DFT results

A15 Nb3Ga (space group Pm-3n), wavelength: 520, thickness: 10
functional: DFT-r2SCAN
smallest principal plasma frequency ħω_p: 4.57 eV
ratio of the second-largest to the largest principal plasma energy: 1
optical reflectance for 520 nm light: 57 %
−ε′/ε″ (520 nm): 0.113
CIELAB L*: 81
red–green coordinate a*: 1

cubic Mn3GaC (space group Pm-3m, No. 221)
functional: DFT-r2SCAN
B_0: 115 GPa

tetragonal Ti2Si (space group I4/mmm, No. 139)
functional: DFT-r2SCAN
B_0: 130 GPa

SrLaMgRuO6 (space group P21)
functional: DFT-r2SCAN
min ω_opt(Γ): 78 cm-1

orthorhombic Gd4Mo4O11 (space group Pbam, No. 55)
functional: DFT-r2SCAN
remark: without scattering by spins
average lattice thermal conductivity κ_L at 300 K without isotope scattering (Boltzmann transport equation, r2SCAN): 6.70 W/m·K

monoclinic scandium dioxide (space group C2/m, No. 12)
functional: Boltzmann equation in r2SCAN
r2SCAN BTE coherent share of κ_lat at 300 K: 1.03 %
lattice thermal conductivity anisotropy ratio κ_max/κ_min at 300 K (BTE, r2SCAN): 1.18
r2SCAN BTE phonon thermal conductivity κ_ph in the direction of poorest heat conduction at 300 K: 22.35 W/m·K
mean relative spectral width of the phonon modes at 300 K from Boltzmann transport theory at the r²SCAN level: 0.84 %
avg. lattice thermal conductivity (LTC) at 300 K with the r2SCAN meta-GGA: 24.4 W/m·K

monoclinic La5B2N6 (space group C2/m, No. 12)
functional: r2SCAN+rVV10
density ρ: 6.62 g/cc
energy relative to competing phases: -7 meV per atom
cohesive energy E_c: 6.41 eV atom⁻¹
electronic density of states at the Fermi level N(E_F): 0.09 per eV per atom
measured: La5B2N6 (monoclinic): density = 6.55 g/cm³ (X-ray density)

NH4Cu4(PO3F)4Cl (space group P4/nmm)
functional: r2SCAN+U+rVV10
enthalpy of formation: -1.8 eV atom⁻¹

orthorhombic Ti4SiN2 (space group Cmcm, No. 63)
functional: DFT-r2SCAN
clean-limit coherence length (r2SCAN): 483 nm
λ_L (clean limit, r2SCAN): 77 nm
λ⟨ω²⟩ (r2SCAN): 600 meV²
logarithmic average phonon frequency ω_log: 31.2 meV

monoclinic calcium tellurite (space group P2_1, No. 4)
functional: DFT-HSE06
calculated smallest direct band-gap energy E_g,dir: 4.42 eV

Sr2Rh3Zn (space group R-3m), (11-23) surface
functional: DFT-r2SCAN
surface energy: 1.1 J/m^2

monoclinic BaSiP2 (001) (space group C2/c, No. 15)
functional: DFT-r2SCAN
valence band maximum below the vacuum level: 4.4 eV

La2O2(SO4) (space group C2/c), (110) surface
functional: r2SCAN+rVV10
surface energy: 0.9 J/m^2

rhombohedral ErBiO3 (space group R3c, No. 161)
functional: DFT-r2SCAN
density ρ: 9.09 g/cc
energy relative to competing phases: 43 meV per atom

orthorhombic GeSbSe (space group Pnna, No. 52)
functional: HSE06+D3
total magnetic moment per atom: 0.0 μB/atom

monoclinic ordered Ga0.75Al0.25N (space group Pm, No. 6)
functional: a calculation of effective masses (r2SCAN on HSE06's structure, without spin-orbit coupling)
DOS effective mass of electrons m_de: 0.22 m_e
density of states effective mass of holes m_dh: 1.95 m_e
average hole effective mass: 1.58 m_e
minimum energy separation to the next conduction band for states near the CBM: 2.30 eV
smallest principal value of the conduction-band effective mass tensor: 0.22 m_e
effective electron mass m_n* in the direction of largest mass: 0.24 m_e